Calculated properties

amorphous HfO2 with 6.7 OH groups/nm², surface O atom (bonded to H and Hf, and to Al of the adsorbate; level with the adsorbate-free surface's top heavy atom) beside intact adsorbed Al(NMe2)3, coverage 0.84 × 10¹⁴ cm⁻²
functional: PBEsol ΔSCF on r2SCAN+rVV10 geometries
remark: its lab check passed, but had no case like this; one small patch, and a learned potential made the glass; at best metastable, as a reacted form is lower
O 1s core-level binding energy (CLBE, from the surface's pre-adsorption vacuum level, aligned to one measured peak): 537.35 eV
O 1s core-level shift with respect to the substrate line: 2.84 eV